Calculated properties

## CaLiN [Pnma]
TASK results
calculated bandgap: 2.9 eV

## GaAl3As2PSb [Pm], +1% biaxial strain in the (001) plane, other dimensions held
HSE06 hybrid DFT results
calculated bandgap: 0.9 eV

## Fe₃GaGe₂ [Cmmm]
HSE06 hybrid DFT results
calculated bandgap: 0.0 eV

## Cu₂GaO₄Sc [P-3m1], superlattice, 1/1 stacking
HSE06 hybrid DFT results
calculated bandgap: 2.5 eV

## Pb₂S₃Sr [P-3m1]
B1WC results
calculated bandgap: 1.8 eV

## Ba₂Cl₂FH [P-4m2]
HSE06 hybrid DFT results
calculated bandgap: 5.1 eV

## TeOCl2 [Pca21]
HSE06+D3(BJ) results
remark: doubtful: it relaxed to a cell whose proportions differ from the given one's by over 8%
calculated bandgap: 3.8 eV

## HgMgTe₄Zn₂ [P3m1], (0001) plane strained biaxially by -2%
PBE0 results
calculated bandgap: 1.9 eV